{"compound": "TlTe", "space_group": "C2/c", "system": "In substituting for Tl, 1 in 16", "method": "rev-vdW-DF2", "remark": "doubtful", "average DOS within approximately ±0.4 eV of the Fermi level [states/eV per atom]": 0.270}